Computed values

r²SCAN+D3(BJ) gives a sheet of Hf2S3Te in C2/m (4 layers) an IP of 5.2 eV. HISS gives a (11-20)-oriented SrAgBi surface in P63mc, no. 186 (slab thickness = 9.8 Å) an IP of 3.8 eV. HSE06+D3(BJ) gives a sheet of In3GaTeSe3 in Pm (2 layers) (remark: doubtful) an IP of 5.6 eV. hybrid DFT (HSE06) predicts that a (11-20)-oriented HgZn3S3Se surface in R3m, no. 160 (slab thickness = 9.8 Å) has an IP of 6.4 eV.